Simulation summary

amorphous InGaZnO₄ generated with a cooling rate of 270 K/ps, O atom (of a hydroxyl; neighbours Zn at 2.09 Å (which has 4 O), In at 2.18 Å (5 O), In at 2.23 Å (5 O); H at 1.027 Å; 1.03 Å from the defect) at interstitial H (charge +1; as a hydroxyl; nearest metals In at 2.4 Å, In at 2.6 Å, Zn at 2.8 Å, Zn at 2.8 Å and Ga at 2.8 Å)
functional: HSE06 ΔSCF on r2SCAN geometries
remark: a learned potential made the glass; without the cell's charged background, about 0.2 eV higher per unit of positive charge
O 1s XPS binding energy shift vs. the mean over O atoms in the defect-free film: 1.31 eV